Relaxed structures from a DFT study of Cl on C's site at the C core of the basal 90° Shockley partial in SiC (P63mc)

They can include metastable forms and reference structures, such as a clean host or a free molecule. Learned potentials proposed many of the starting structures, and made any amorphous part.

The defect in the dipole's cell (C447ClSi448, net moment 1 μB), relaxed in r2SCAN:
896
Lattice="19.5527 -20.1928 -1.5565 17.7566 20.1928 1.5522 0 0 12.3107" pbc="T T T"
Si 8.983 -2.376 -0.175
C 8.89 -5.491 -0.053
C 17.571 -17.966 -0.023
Si 19.363 -17.343 -0.021
C 19.45 -15.449 -0.019
Si 15.936 -14.797 -0.017
Si 21.239 -14.823 -0.02
C 15.969 -12.907 -0.015
C 21.281 -12.92 -0.018
Si 14.206 -12.279 -0.014
Si 19.511 -12.288 -0.016
Si 24.85 -12.311 -0.021
C 14.206 -10.406 -0.012
C 19.521 -10.396 -0.013
C 24.865 -10.398 -0.016
Si 12.432 -9.798 -0.014
Si 17.744 -9.768 -0.012
Si 23.084 -9.756 -0.014
Si 28.432 -9.762 -0.016
C 12.419 -7.926 -0.019
C 17.724 -7.875 -0.009
C 23.077 -7.844 -0.01
C 28.442 -7.833 -0.01
Si 8.882 -7.348 -0.03
Si 14.178 -7.29 -0.01
Si 19.493 -7.242 -0.009
Si 24.859 -7.198 -0.009
Si 30.234 -7.207 -0.019
C 14.141 -5.412 -0.006
C 19.441 -5.352 -0.006
C 24.83 -5.286 -0.004
C 30.259 -5.29 -0.024
Si 10.651 -4.892 -0.015
Si 5.405 -4.796 -0.029
Si 15.885 -4.753 -0.004
Si 21.206 -4.706 -0.008
Si 32.08 -4.69 -0.016
Si 26.619 -4.619 0.029
C 10.659 -3.059 -0.005
C 5.488 -2.922 -0.031
C 15.787 -2.862 0.003
C 21.091 -2.811 -0.009
C 32.16 -2.785 -0.023
Si 14.008 -2.261 0.005
Si 3.776 -2.224 -0.017
Si 19.273 -2.198 -0.002
Si 24.644 -2.116 0.012
Si 30.372 -2.109 -0.034
C 13.813 -0.373 0.024
C 3.94 -0.332 -0.018
C 19.063 -0.313 0.002
C 35.998 -0.304 -0.017
Si 5.78 0.256 0.031
C 26.564 -2.684 0.089
Si 12.031 0.217 0.055
Si 27.167 0.537 0.369
Si 9.429 0.255 1.007
C 8.093 -2.971 1.409
Si 25.078 0.536 1.404
C 8.947 2.062 1.422
C 20.222 -17.978 1.52
Si 22.032 -17.363 1.52
C 22.114 -15.464 1.519
C 16.802 -15.433 1.52
Si 18.581 -14.809 1.519
Si 23.915 -14.848 1.516
C 13.324 -12.884 1.526
C 18.621 -12.912 1.522
C 23.95 -12.936 1.519
Si 16.856 -12.283 1.523
Si 22.176 -12.294 1.521
C 11.549 -10.412 1.527
C 16.861 -10.4 1.526
C 22.19 -10.393 1.525
C 27.539 -10.41 1.523
Si 9.772 -9.808 1.525
Si 15.086 -9.781 1.527
Si 20.409 -9.762 1.526
Si 25.76 -9.755 1.524
C 9.767 -7.94 1.515
C 15.067 -7.897 1.528
C 20.393 -7.862 1.53
C 25.762 -7.832 1.528
Si 11.54 -7.342 1.524
Si 16.829 -7.26 1.531
Si 22.169 -7.226 1.529
Si 27.549 -7.188 1.533
C 11.527 -5.486 1.524
C 6.262 -5.442 1.51
C 16.779 -5.374 1.535
C 22.121 -5.331 1.532
C 27.557 -5.268 1.545
Si 8.025 -4.864 1.46
Si 13.257 -4.796 1.531
Si 18.533 -4.727 1.534
Si 23.894 -4.676 1.533
Si 29.384 -4.657 1.529
C 2.89 -2.863 1.527
C 13.185 -2.904 1.542
C 18.419 -2.834 1.537
C 23.778 -2.781 1.536
C 29.452 -2.76 1.529
Si 6.369 -2.25 1.487
Si 11.42 -2.323 1.518
Si 16.619 -2.219 1.546
Si 21.942 -2.175 1.534
Si 33.114 -2.174 1.52
C 6.529 -0.443 1.494
C 11.173 -0.428 1.548
C 1.327 -0.315 1.536
C 21.695 -0.292 1.532
C 33.352 -0.282 1.493
Si 3.137 0.3 1.537
Si 19.898 0.329 1.544
Si 35.153 0.336 1.514
Si 29.922 0.393 1.52
C 3.342 2.196 1.534
C 19.726 2.221 1.545
Si 10.751 2.745 1.53
Si 5.17 2.799 1.525
Si 21.469 2.866 1.541
Si 31.853 2.892 1.538
C 10.679 4.647 1.536
C 5.241 4.702 1.53
C 16.066 4.71 1.545
C 21.395 4.751 1.546
C 31.917 4.779 1.538
Si 7.05 5.301 1.516
Si 12.464 5.309 1.544
Si 17.837 5.355 1.544
Si 28.424 5.457 1.546
C 7.075 7.226 1.53
C 12.44 7.221 1.543
C 17.797 7.251 1.543
C 23.118 7.285 1.547
C 28.424 7.322 1.542
Si 10.651 7.85 1.54
Si 16.011 7.869 1.544
Si 21.341 7.89 1.544
Si 26.65 7.916 1.548
C 10.657 9.769 1.542
C 16.006 9.764 1.543
C 21.329 9.769 1.542
C 26.643 9.778 1.54
Si 14.228 10.401 1.543
Si 19.558 10.399 1.542
Si 24.867 10.386 1.54
C 14.251 12.308 1.544
C 19.573 12.289 1.54
C 24.867 12.256 1.535
Si 16.04 12.93 1.542
Si 21.347 12.905 1.537
C 16.095 14.824 1.543
C 21.389 14.785 1.535
Si 17.891 15.452 1.541
C 18 17.347 1.543
Si 16.251 17.994 1.542
Si 27.66 -2.094 1.605
C 16.399 -0.333 1.563
Si 14.579 0.28 1.589
C 14.38 2.173 1.557
C 30.078 2.287 1.554
C 24.908 2.387 1.551
Si 16.154 2.82 1.551
Si 26.66 2.991 1.6
C 26.662 4.847 1.572
Si 23.146 5.406 1.551
C 28.152 -0.24 1.735
Si 8.885 -7.341 3.049
C 8.892 -5.465 3.033
Si 8.912 -2.667 2.998
Si 24.684 -2.119 3.044
Cl 8.87 -0.524 2.955
C 24.411 -0.236 3.001
C 30.814 -0.25 3.01
Si 5.815 0.243 3.025
Si 32.557 0.36 3.045
Si 7.925 2.7 3.002
C 7.955 4.628 3.035
C 17.567 -17.964 3.055
Si 19.359 -17.34 3.056
C 19.447 -15.447 3.058
Si 15.946 -14.783 3.06
Si 21.237 -14.821 3.056
C 15.975 -12.899 3.063
C 21.279 -12.918 3.059
Si 14.208 -12.281 3.066
Si 19.509 -12.288 3.061
Si 24.853 -12.311 3.056
C 14.208 -10.408 3.067
C 19.52 -10.396 3.065
C 24.867 -10.398 3.062
Si 12.435 -9.802 3.066
Si 17.743 -9.769 3.066
Si 23.084 -9.756 3.064
Si 28.432 -9.76 3.064
C 12.423 -7.934 3.064
C 17.722 -7.876 3.069
C 23.077 -7.844 3.067
C 28.442 -7.831 3.072
Si 14.179 -7.291 3.067
Si 19.491 -7.243 3.069
Si 24.859 -7.199 3.067
Si 30.234 -7.207 3.073
C 14.141 -5.412 3.07
C 19.438 -5.353 3.073
C 24.833 -5.289 3.068
C 30.262 -5.29 3.08
Si 10.673 -4.893 3.061
Si 5.418 -4.792 3.054
Si 15.882 -4.75 3.075
Si 21.203 -4.708 3.071
Si 32.087 -4.698 3.069
Si 26.622 -4.621 3.074
C 10.669 -3.018 3.075
C 5.519 -2.912 3.051
C 15.778 -2.856 3.082
C 21.084 -2.816 3.072
C 32.179 -2.803 3.072
C 26.572 -2.688 3.076
Si 13.99 -2.254 3.093
Si 3.796 -2.229 3.062
Si 19.269 -2.199 3.077
Si 30.41 -2.113 3.065
C 13.698 -0.373 3.142
C 3.981 -0.338 3.083
C 19.049 -0.315 3.076
C 35.99 -0.302 3.064
Si 0.494 0.322 3.078
Si 17.251 0.31 3.091
Si 22.556 0.361 3.05
C 6.068 2.141 3.053
C 11.651 2.108 3.103
C 17.07 2.203 3.087
C 22.354 2.248 3.082
C 32.704 2.254 3.07
C 27.523 2.377 3.146
Si 13.45 2.776 3.099
Si 18.825 2.844 3.082
Si 24.069 2.931 3.101
Si 34.479 2.87 3.067
Si 29.273 2.998 3.089
C 13.373 4.675 3.086
C 18.74 4.731 3.082
C 24.029 4.803 3.101
C 29.297 4.85 3.08
Si 9.755 5.272 3.074
Si 15.154 5.332 3.085
Si 20.5 5.375 3.083
Si 25.781 5.446 3.106
Si 31.067 5.434 3.078
C 9.757 7.203 3.078
C 15.12 7.236 3.083
C 20.462 7.264 3.082
C 25.768 7.313 3.091
Si 7.976 7.861 3.072
Si 13.331 7.859 3.083
Si 18.682 7.88 3.082
Si 23.993 7.906 3.086
Si 29.309 7.916 3.081
C 13.331 9.765 3.082
C 18.672 9.767 3.081
C 23.984 9.774 3.08
Si 11.552 10.418 3.081
Si 16.898 10.4 3.081
Si 22.212 10.396 3.079
C 11.568 12.342 3.083
C 16.92 12.298 3.081
C 22.22 12.278 3.076
Si 18.701 12.922 3.079
Si 23.993 12.878 3.071
Si 13.366 12.95 3.081
C 18.755 14.811 3.079
C 13.41 14.85 3.08
Si 20.541 15.438 3.076
Si 15.221 15.467 3.081
C 15.324 17.365 3.079
Si 18.909 17.983 3.082
Si 11.812 0.206 3.186
Si 27.872 0.564 3.44
Si 29.965 0.539 4.467
C 20.22 -17.976 4.592
Si 22.028 -17.357 4.592
C 22.113 -15.46 4.593
C 16.799 -15.435 4.598
Si 18.579 -14.809 4.598
Si 23.914 -14.845 4.59
C 13.321 -12.891 4.605
C 18.62 -12.912 4.6
C 23.95 -12.933 4.594
Si 16.855 -12.283 4.603
Si 22.176 -12.293 4.597
C 11.55 -10.413 4.605
C 16.86 -10.399 4.606
C 22.19 -10.392 4.602
C 27.538 -10.408 4.6
Si 9.774 -9.812 4.6
Si 15.086 -9.779 4.606
Si 20.409 -9.761 4.604
Si 25.76 -9.752 4.601
C 9.769 -7.946 4.589
C 15.066 -7.895 4.608
C 20.394 -7.86 4.607
C 25.761 -7.829 4.606
Si 11.539 -7.343 4.602
Si 16.828 -7.259 4.609
Si 22.171 -7.222 4.606
Si 27.544 -7.179 4.611
C 6.258 -5.458 4.594
C 11.528 -5.484 4.605
C 16.777 -5.373 4.613
C 22.128 -5.325 4.609
C 27.534 -5.244 4.623
Si 8.021 -4.896 4.593
Si 13.266 -4.809 4.616
Si 18.531 -4.727 4.612
Si 23.905 -4.668 4.606
Si 29.338 -4.606 4.606
C 8.072 -3.026 4.559
C 2.895 -2.86 4.603
C 13.206 -2.928 4.63
C 18.417 -2.835 4.616
C 23.811 -2.765 4.598
C 29.335 -2.632 4.601
Si 6.381 -2.286 4.594
Si 16.619 -2.219 4.622
Si 21.953 -2.172 4.604
Si 33.124 -2.175 4.601
C 6.569 -0.398 4.644
C 1.353 -0.314 4.621
C 16.407 -0.333 4.628
C 21.695 -0.292 4.581
C 33.353 -0.283 4.599
Si 3.182 0.3 4.635
Si 14.595 0.283 4.647
Si 19.895 0.328 4.604
Si 35.151 0.337 4.605
Si 25.118 0.387 4.599
C 8.802 2.142 4.562
C 3.358 2.192 4.616
C 14.396 2.176 4.631
C 19.72 2.221 4.619
C 24.956 2.286 4.632
C 30.136 2.39 4.617
Si 10.688 2.695 4.626
Si 5.189 2.787 4.613
Si 16.161 2.823 4.625
Si 21.462 2.866 4.618
Si 31.887 2.935 4.611
C 10.657 4.624 4.622
C 5.251 4.693 4.609
C 16.071 4.712 4.622
C 21.392 4.752 4.621
C 26.66 4.834 4.648
C 31.937 4.808 4.614
Si 7.06 5.292 4.596
Si 12.452 5.297 4.623
Si 17.839 5.357 4.621
Si 23.139 5.418 4.627
Si 28.424 5.446 4.629
C 7.079 7.222 4.606
C 12.436 7.216 4.621
C 17.799 7.252 4.621
C 23.114 7.293 4.624
C 28.424 7.315 4.622
Si 10.651 7.854 4.617
Si 16.013 7.87 4.62
Si 21.339 7.893 4.621
Si 26.65 7.914 4.626
C 10.657 9.772 4.618
C 16.007 9.765 4.619
C 21.328 9.771 4.618
C 26.643 9.776 4.617
Si 14.229 10.404 4.619
Si 19.558 10.401 4.619
Si 24.869 10.388 4.617
C 14.251 12.311 4.62
C 19.574 12.292 4.617
C 24.87 12.262 4.611
Si 16.04 12.931 4.619
Si 21.35 12.908 4.615
C 16.095 14.825 4.619
C 21.397 14.79 4.613
Si 17.891 15.454 4.618
C 18.001 17.35 4.62
Si 16.25 17.995 4.62
Si 11.447 -2.384 4.662
Si 27.38 -2.065 4.671
Si 26.666 2.973 4.674
C 26.892 -0.233 4.797
C 11.044 -0.56 4.875
Si 8.215 0.418 4.989
C 9.549 -0.571 5.659
Si 8.996 -2.39 6.036
C 17.569 -17.965 6.129
Si 19.359 -17.34 6.13
C 19.448 -15.446 6.134
Si 15.936 -14.797 6.138
Si 21.236 -14.819 6.133
C 15.969 -12.907 6.14
C 21.28 -12.917 6.136
Si 14.206 -12.279 6.142
Si 19.51 -12.287 6.138
Si 24.848 -12.303 6.134
C 14.207 -10.406 6.144
C 19.52 -10.395 6.142
C 24.863 -10.393 6.139
Si 12.432 -9.799 6.146
Si 17.743 -9.767 6.144
Si 23.083 -9.753 6.141
Si 28.432 -9.76 6.14
C 12.419 -7.928 6.147
C 17.723 -7.874 6.147
C 23.076 -7.843 6.145
C 28.441 -7.831 6.145
Si 8.887 -7.364 6.13
Si 14.178 -7.29 6.15
Si 19.492 -7.241 6.146
Si 24.858 -7.197 6.146
Si 30.234 -7.206 6.136
C 8.899 -5.516 6.114
C 19.44 -5.351 6.149
C 30.259 -5.289 6.131
Si 5.407 -4.806 6.131
Si 21.205 -4.706 6.147
Si 32.08 -4.69 6.138
C 5.495 -2.92 6.123
C 21.09 -2.811 6.145
C 32.159 -2.785 6.131
Si 3.787 -2.23 6.149
Si 30.372 -2.109 6.121
C 24.234 -0.261 6.103
C 36.001 -0.303 6.135
C 30.634 -0.217 6.073
Si 0.49 0.324 6.146
Si 22.491 0.351 6.13
Si 32.488 0.37 6.115
C 32.691 2.256 6.148
Si 7.932 2.745 6.149
Si 34.474 2.867 6.147
C 7.951 4.667 6.149
Si 7.975 7.865 6.149
C 14.141 -5.413 6.158
C 24.83 -5.285 6.151
Si 10.656 -4.903 6.153
Si 15.884 -4.752 6.156
Si 26.619 -4.618 6.185
C 10.67 -3.072 6.173
C 15.787 -2.86 6.165
C 26.564 -2.684 6.245
Si 14.006 -2.257 6.174
Si 19.272 -2.198 6.152
Si 24.644 -2.116 6.167
C 13.797 -0.369 6.196
C 4.035 -0.341 6.205
C 19.06 -0.313 6.154
Si 17.246 0.31 6.169
C 11.691 2.118 6.162
C 6.067 2.165 6.177
C 17.069 2.203 6.166
C 22.345 2.247 6.153
C 27.511 2.354 6.225
Si 13.467 2.793 6.164
Si 18.826 2.841 6.161
Si 24.064 2.935 6.154
Si 29.265 2.946 6.172
C 13.383 4.687 6.162
C 18.74 4.729 6.161
C 24.026 4.804 6.158
C 29.29 4.819 6.166
Si 9.756 5.289 6.156
Si 15.16 5.338 6.16
Si 20.5 5.374 6.161
Si 25.781 5.443 6.18
Si 31.061 5.423 6.156
C 9.758 7.215 6.156
C 15.124 7.24 6.159
C 20.463 7.264 6.16
C 25.768 7.311 6.167
Si 13.334 7.861 6.158
Si 18.682 7.88 6.159
Si 23.993 7.905 6.162
Si 29.31 7.917 6.159
C 13.333 9.765 6.157
C 18.672 9.767 6.158
C 23.984 9.773 6.156
Si 11.554 10.414 6.158
Si 16.898 10.4 6.158
Si 22.21 10.393 6.157
C 11.574 12.331 6.161
C 16.919 12.299 6.158
C 22.218 12.273 6.154
Si 13.369 12.948 6.161
Si 18.701 12.922 6.156
Si 23.989 12.867 6.151
C 13.416 14.847 6.162
C 18.756 14.812 6.155
Si 20.542 15.439 6.153
Si 15.224 15.466 6.159
C 15.33 17.363 6.159
Si 18.914 17.984 6.159
Si 12.002 0.221 6.257
Si 5.918 0.259 6.262
Si 27.167 0.538 6.524
Si 9.43 0.217 7.436
C 8.07 -3.035 7.545
Si 8.029 -4.883 7.629
C 33.349 -0.282 7.645
Si 25.078 0.536 7.559
C 8.984 2.119 7.616
C 20.212 -17.977 7.671
Si 22.018 -17.354 7.671
C 22.108 -15.458 7.672
C 16.802 -15.433 7.675
Si 18.58 -14.808 7.674
Si 23.908 -14.839 7.669
C 13.325 -12.885 7.681
C 18.621 -12.912 7.677
C 23.947 -12.929 7.673
Si 16.856 -12.284 7.678
Si 22.174 -12.291 7.676
C 11.55 -10.415 7.685
C 16.861 -10.4 7.681
C 22.189 -10.391 7.68
C 27.539 -10.406 7.679
Si 9.774 -9.812 7.683
Si 15.087 -9.781 7.684
Si 20.408 -9.761 7.682
Si 25.759 -9.752 7.679
C 9.769 -7.947 7.675
C 15.068 -7.898 7.686
C 20.393 -7.861 7.685
C 25.762 -7.83 7.684
Si 11.536 -7.334 7.69
Si 16.829 -7.26 7.687
Si 22.169 -7.225 7.684
Si 27.549 -7.188 7.689
C 6.256 -5.456 7.669
C 11.518 -5.473 7.698
C 16.78 -5.374 7.692
C 22.121 -5.33 7.687
C 27.557 -5.268 7.7
Si 13.252 -4.793 7.695
Si 18.534 -4.727 7.69
Si 23.894 -4.676 7.688
Si 29.384 -4.657 7.685
C 2.884 -2.87 7.679
C 13.182 -2.902 7.711
C 18.422 -2.834 7.693
C 23.778 -2.781 7.691
C 29.452 -2.76 7.684
Si 6.366 -2.356 7.676
Si 11.414 -2.312 7.709
Si 16.623 -2.218 7.703
Si 21.943 -2.174 7.689
Si 33.112 -2.174 7.673
C 1.325 -0.315 7.686
C 16.404 -0.332 7.719
C 21.695 -0.292 7.686
Si 3.13 0.306 7.695
Si 14.587 0.285 7.747
Si 19.898 0.329 7.697
Si 35.148 0.336 7.663
Si 29.921 0.393 7.675
C 3.333 2.2 7.691
C 14.387 2.177 7.714
C 19.725 2.221 7.699
C 30.078 2.287 7.709
C 24.908 2.387 7.706
Si 5.156 2.811 7.688
Si 10.759 2.77 7.694
Si 16.157 2.823 7.706
Si 21.469 2.866 7.696
Si 31.853 2.892 7.693
C 5.239 4.711 7.688
C 10.693 4.669 7.695
C 16.069 4.713 7.701
C 21.395 4.751 7.701
C 26.662 4.847 7.728
C 31.918 4.778 7.694
Si 7.045 5.324 7.675
Si 12.471 5.32 7.7
Si 17.839 5.357 7.7
Si 23.146 5.405 7.706
Si 28.424 5.456 7.701
C 7.072 7.241 7.688
C 12.445 7.229 7.698
C 17.798 7.252 7.698
C 23.118 7.285 7.702
C 28.424 7.321 7.697
Si 10.654 7.856 7.696
Si 16.013 7.871 7.699
Si 21.341 7.889 7.699
Si 26.65 7.915 7.704
C 10.657 9.773 7.698
C 16.007 9.765 7.698
C 21.329 9.767 7.696
C 26.644 9.777 7.696
Si 14.229 10.402 7.698
Si 19.557 10.398 7.696
Si 24.867 10.383 7.695
C 14.251 12.308 7.699
C 19.572 12.289 7.695
C 24.867 12.251 7.69
Si 16.04 12.93 7.697
Si 21.347 12.903 7.693
C 16.095 14.824 7.697
C 21.39 14.784 7.691
Si 17.891 15.452 7.695
C 18.001 17.347 7.695
Si 16.252 17.995 7.695
Si 27.66 -2.093 7.76
C 11.191 -0.424 7.797
Si 26.66 2.991 7.756
C 6.732 -0.525 7.892
C 28.152 -0.24 7.89
C 8.26 -0.529 8.639
Si 8.805 -2.354 9.083
Si 7.93 2.732 9.139
C 17.565 -17.965 9.211
Si 19.357 -17.341 9.212
C 19.446 -15.447 9.213
Si 15.947 -14.784 9.216
Si 21.235 -14.82 9.212
C 15.976 -12.899 9.219
C 21.279 -12.917 9.215
Si 14.208 -12.281 9.222
Si 19.509 -12.288 9.217
Si 24.85 -12.309 9.212
C 14.208 -10.408 9.223
C 19.52 -10.396 9.22
C 24.866 -10.397 9.218
Si 12.434 -9.8 9.222
Si 17.743 -9.769 9.222
Si 23.084 -9.755 9.219
Si 28.432 -9.76 9.22
C 12.423 -7.932 9.221
C 17.723 -7.876 9.225
C 23.077 -7.844 9.222
C 28.442 -7.831 9.228
Si 8.883 -7.342 9.208
Si 14.179 -7.29 9.223
Si 19.492 -7.243 9.224
Si 24.859 -7.199 9.223
Si 30.234 -7.207 9.229
C 8.88 -5.481 9.188
C 14.142 -5.412 9.226
C 19.44 -5.353 9.228
C 24.833 -5.289 9.224
C 30.262 -5.29 9.236
Si 5.404 -4.815 9.216
Si 10.621 -4.837 9.214
Si 15.883 -4.75 9.231
Si 21.204 -4.708 9.226
Si 32.086 -4.698 9.224
Si 26.622 -4.621 9.229
C 5.488 -2.941 9.217
C 10.575 -2.944 9.225
C 15.784 -2.857 9.239
C 21.086 -2.816 9.227
C 32.179 -2.803 9.227
C 26.572 -2.688 9.232
Si 3.774 -2.244 9.218
Si 13.998 -2.25 9.25
Si 19.272 -2.199 9.232
Si 24.684 -2.119 9.199
Si 30.41 -2.113 9.22
C 3.944 -0.346 9.232
C 19.055 -0.315 9.23
C 30.814 -0.25 9.165
C 35.977 -0.302 9.212
C 24.41 -0.237 9.156
Si 0.472 0.324 9.221
Si 17.259 0.311 9.245
Si 22.555 0.361 9.205
Si 32.557 0.359 9.199
C 6.05 2.141 9.203
C 17.074 2.204 9.242
C 22.353 2.248 9.237
C 32.704 2.254 9.225
Si 18.827 2.845 9.237
Si 34.479 2.869 9.222
Si 29.273 2.997 9.245
C 7.947 4.651 9.19
C 13.379 4.683 9.241
C 18.741 4.732 9.238
C 29.297 4.85 9.235
Si 9.753 5.282 9.226
Si 15.158 5.337 9.241
Si 20.5 5.376 9.238
Si 31.068 5.434 9.233
C 9.755 7.21 9.233
C 15.122 7.239 9.238
C 20.463 7.264 9.238
C 25.768 7.312 9.246
Si 7.974 7.867 9.229
Si 13.333 7.861 9.239
Si 18.683 7.88 9.237
Si 23.993 7.905 9.241
Si 29.31 7.914 9.238
C 13.331 9.767 9.238
C 18.672 9.766 9.235
C 23.983 9.771 9.235
Si 11.552 10.419 9.237
Si 16.898 10.4 9.236
Si 22.21 10.392 9.235
C 11.568 12.342 9.239
C 16.918 12.297 9.236
C 22.217 12.272 9.232
Si 18.699 12.92 9.234
Si 23.989 12.869 9.228
Si 13.366 12.95 9.236
C 18.752 14.808 9.233
C 13.41 14.85 9.235
Si 20.536 15.43 9.231
Si 15.22 15.467 9.235
C 15.322 17.364 9.232
Si 18.904 17.981 9.234
C 13.73 -0.367 9.307
Si 5.736 0.245 9.263
C 11.673 2.121 9.259
C 27.523 2.377 9.301
Si 13.46 2.785 9.255
Si 24.069 2.931 9.256
C 24.029 4.802 9.256
Si 25.781 5.445 9.262
Si 11.861 0.222 9.362
Si 27.872 0.564 9.596
Si 8.289 0.217 10.433
Si 29.966 0.539 10.623
C 20.219 -17.978 10.749
Si 22.027 -17.358 10.749
C 22.112 -15.461 10.749
Si 23.912 -14.846 10.746
C 23.949 -12.934 10.75
C 9.767 -7.943 10.747
Si 11.533 -7.328 10.749
C 6.257 -5.46 10.75
C 11.514 -5.463 10.745
Si 8.016 -4.861 10.718
C 8.049 -2.996 10.674
C 21.696 -0.293 10.737
C 8.774 2.079 10.67
Si 7.052 5.297 10.747
C 16.8 -15.435 10.755
Si 18.58 -14.81 10.755
C 13.321 -12.891 10.76
C 18.621 -12.913 10.756
Si 16.856 -12.283 10.759
Si 22.175 -12.294 10.754
C 11.549 -10.413 10.76
C 16.861 -10.4 10.761
C 22.19 -10.393 10.758
C 27.538 -10.411 10.756
Si 9.773 -9.809 10.757
Si 15.087 -9.779 10.761
Si 20.41 -9.761 10.759
Si 25.76 -9.754 10.757
C 15.068 -7.895 10.762
C 20.395 -7.86 10.762
C 25.761 -7.83 10.762
Si 16.829 -7.26 10.764
Si 22.172 -7.223 10.762
Si 27.544 -7.179 10.767
C 16.78 -5.374 10.768
C 22.128 -5.325 10.764
C 27.534 -5.244 10.779
Si 13.258 -4.805 10.764
Si 18.534 -4.728 10.767
Si 23.906 -4.669 10.762
Si 29.338 -4.606 10.761
C 2.879 -2.867 10.757
C 13.194 -2.925 10.774
C 18.421 -2.835 10.771
C 23.812 -2.766 10.754
C 29.335 -2.632 10.756
Si 11.43 -2.374 10.783
Si 6.357 -2.286 10.754
Si 16.626 -2.219 10.776
Si 21.954 -2.172 10.759
Si 33.124 -2.175 10.757
Si 27.38 -2.065 10.827
C 6.544 -0.394 10.798
C 1.31 -0.315 10.758
C 16.425 -0.333 10.784
C 33.351 -0.283 10.754
Si 3.111 0.306 10.77
Si 14.623 0.287 10.8
Si 19.897 0.328 10.76
Si 35.148 0.336 10.761
Si 25.118 0.387 10.755
C 3.339 2.198 10.761
C 14.405 2.179 10.788
C 19.721 2.221 10.775
C 24.955 2.285 10.788
C 30.136 2.39 10.773
Si 10.676 2.683 10.76
Si 5.173 2.798 10.758
Si 16.166 2.826 10.782
Si 21.462 2.866 10.774
Si 31.887 2.935 10.767
Si 26.666 2.973 10.829
C 10.65 4.616 10.771
C 5.241 4.701 10.758
C 16.073 4.714 10.779
C 21.393 4.752 10.777
C 26.66 4.834 10.803
C 31.937 4.807 10.77
Si 12.449 5.294 10.775
Si 17.841 5.358 10.777
Si 23.139 5.418 10.783
Si 28.424 5.446 10.785
C 7.076 7.224 10.763
C 12.433 7.213 10.775
C 17.799 7.253 10.776
C 23.114 7.292 10.78
C 28.424 7.314 10.778
Si 10.649 7.853 10.773
Si 16.013 7.871 10.776
Si 21.339 7.892 10.777
Si 26.65 7.913 10.783
C 10.656 9.771 10.775
C 16.007 9.765 10.775
C 21.327 9.769 10.774
C 26.643 9.774 10.774
Si 14.229 10.404 10.776
Si 19.556 10.398 10.775
Si 24.868 10.385 10.773
C 14.25 12.31 10.775
C 19.57 12.287 10.773
C 24.868 12.256 10.767
Si 16.039 12.93 10.774
Si 21.345 12.9 10.771
C 16.093 14.824 10.773
C 21.386 14.779 10.769
Si 17.888 15.452 10.772
C 17.994 17.348 10.771
Si 16.244 17.994 10.772
C 11.053 -0.542 10.976
C 26.892 -0.233 10.953
C 9.509 -0.555 11.59
C 30.636 -0.217 12.23
Si 7.904 2.71 12.244
C 24.234 -0.261 12.259
Si 0.484 0.322 12.305
Si 17.252 0.311 12.327
Si 22.491 0.351 12.286
Si 32.49 0.37 12.273
C 11.685 2.109 12.305
C 6.048 2.156 12.3
C 17.071 2.203 12.324
C 22.345 2.247 12.308
C 32.692 2.255 12.304
Si 13.466 2.792 12.315
Si 18.827 2.842 12.318
Si 24.064 2.935 12.31
Si 29.265 2.946 12.327
Si 34.475 2.866 12.305
C 7.947 4.635 12.288
C 13.379 4.683 12.315
C 18.741 4.73 12.317
C 24.026 4.804 12.314
C 29.29 4.819 12.321
Si 9.749 5.274 12.305
Si 15.159 5.337 12.315
Si 20.5 5.374 12.317
Si 25.781 5.443 12.336
Si 31.061 5.423 12.311
C 9.755 7.204 12.31
C 15.122 7.238 12.314
C 20.463 7.264 12.316
C 25.768 7.311 12.323
Si 7.974 7.861 12.305
Si 13.332 7.857 12.313
Si 18.682 7.88 12.316
Si 23.993 7.905 12.319
Si 29.309 7.917 12.314
C 13.333 9.762 12.313
C 18.672 9.766 12.314
C 23.983 9.772 12.313
Si 11.554 10.412 12.314
Si 16.898 10.399 12.314
Si 22.21 10.393 12.313
C 11.574 12.33 12.316
C 16.918 12.297 12.314
C 22.217 12.272 12.31
Si 13.368 12.947 12.316
Si 18.698 12.92 12.312
Si 23.99 12.869 12.306
C 13.416 14.846 12.318
C 18.75 14.809 12.311
Si 20.534 15.433 12.309
Si 15.223 15.466 12.314
C 15.33 17.363 12.315
Si 18.9 17.982 12.311
C 27.511 2.354 12.38
